* rhombohedral CoLa2CaO6 (R-3): r²SCAN volume per atom 12.8 Å3/atom
* cementite-type Fe3B, (0 1 1) surface: RPBE nitrogen adsorption energy calculated with the RPBE functional -0.71 eV
* cubic AuGeTe (P213): HSE06 with spin-orbit coupling computed band gap 0.00 eV
* defect chalcopyrite Al2HgTe4: HSE N_v*K* for holes (HSE06) 0.7, minimum effective mass of holes over all directions at the HSE06 level 0.42 mₑ, HSE06-calculated hole mass m_h along the highest-mass direction 0.67 mₑ, minimum vertical separation between the two highest valence bands near the VBM (HSE06) 0.11 eV, assured hole complexity factor calculated with the HSE06 hybrid functional 0.7, assured valence-band density of states effective mass at the HSE06 level 0.39 mₑ
* orthorhombic ZrCuCsSe3 (Cmcm), temperature: 300, doping: 20: r2SCAN's bands with HSE06's correction to the gap (without spin-orbit coupling) computed energy gap E_g of the underlying band structure (overlap taken as negative) 1.03 eV
* LaZn3Ge (Cmcm): r²SCAN volume per atom 19.2 Å3/atom
* cubic Ga3RuHo (Pm-3m), (1 1 1) surface: r2SCAN+rVV10 surface energy 1.80 J m-2
* Mg2Cu3Si (P63/mmc): RPBE (remark: +0.82 eV on another face) nitrogen adsorption energy calculated with the RPBE functional 0.20 eV
* triclinic AuHf15C8N8 (P1), (0 1 0) surface: r²SCAN surface energy 1.86 J m-2
* RbAuSe (Cmcm): r2SCAN+rVV10 ρ_calc 6.40 g/cm³, energy relative to competing phases -43 meV atom⁻¹, cohesion energy 3.26 eV/atom
* orthorhombic ZnPtSr (Cmcm): r²SCAN magnetization M 0.00 μ_B/atom
* 413 MAX phase Ti4AlN3: r²SCAN crystal elongation from the Wulff construction 1.32, Wulff shape flatness 1, surface area fraction of the dominant form on the equilibrium crystal shape 48 %, weighted surface energy of the Wulff shape 2.17 J m-2, energy of formation for a particle 5 nanometres in size -1.442 eV/atom, particle sphericity from the Wulff construction 0.92
* orthorhombic Zn3K2Te4 (Ibam), (0 0 1) surface: r2SCAN+rVV10 ionization potential 3.07 eV
* tetragonal AlAu5Ag (P4/mmm), (1 1 2) surface: r²SCAN electron work function 4.90 eV
* C14 Co3Mo2Si, (10-11) surface: r²SCAN surface energy 2.81 J m-2
* tetragonal Rh2NiCeB (P4mm), (0 0 1) surface: the study of adsorption in HSE06 (starting from r2SCAN's structures) nitrogen adsorption energy calculated with the HSE06 hybrid functional -1.16 eV, oxygen adsorption energy calculated with the HSE06 hybrid functional -1.67 eV, ΔΔE_ads(N − O) from HSE06 hybrid DFT 0.51 eV
* triclinic Ni7Ta3 (P-1), (0 0 1) surface, no spin: r²SCAN surface energy 2.75 J m-2
* BaMg12Cd3Te16 (I-43m): HSEsol bandgap calculated with spin–orbit coupling (SOC) 2.55 eV, ρ_calc 4.24 g/cm³, energy relative to competing phases 40 meV atom⁻¹
* chalcopyrite MgSiAs2 (I-42d): the study of doping limits (r2SCAN, against HSE06's band edges) CBM energy minus n-type Fermi-level pinning energy 0.08 eV, E_pin(p-type) − E_VBM 0.04 eV, max(n-type doping limit below CBM, p-type doping limit above VBM) 0.08 eV
* Bi4Al7CrO18 (P2): r²SCAN (remark: the magnetic order is undecided) magnetization M 0.10 μ_B/atom
* orthorhombic Cu3LaBa2O7 (Pmmm): r²SCAN ρ_calc 6.64 g/cm³, energy relative to competing phases 5 meV atom⁻¹, cohesion energy 5.07 eV/atom, Fermi-level density of states 0.23 per eV per atom
* triclinic Ta8FeLi7O24 (P1): HSEsol heat of formation -2.69 eV/atom
* hexagonal AlSrSi (P-6m2): r2SCAN+rVV10 computed band gap 0.00 eV; vs experiment: AlSrSi (phase not stated): band gap = 0 eV (a metal, no gap)
* monoclinic Zr5As2Te4 (C2/m): r2SCAN+rVV10 (remark: the magnetic order is undecided) magnetization M 0.04 μ_B/atom